{"compound": "W2S3Se", "space_group": "P-6m2", "method": "PBE+D3(BJ)", "unit-cell edge length a [angstrom]": 3.183, "lattice parameter c [angstrom]": 24.58}